{"formula": "HoAuSn(110) (F-43m)/Si(110) (Fd-3m) stack", "xc": "r2SCAN+rVV10", "work of separation [J m-2]": 2.22, "shortest distance across the interface [Å]": 2.47, "interface dipole potential step ΔV [eV]": -1.09}
{"formula": "CaCN2(01-12) (R-3m)/ZnS(100) (F-43m) stack, fit 2", "xc": "r2SCAN+rVV10", "work of separation [J m-2]": 0.763, "shortest distance across the interface [Å]": 2.07, "interface dipole potential step ΔV [eV]": -1.22}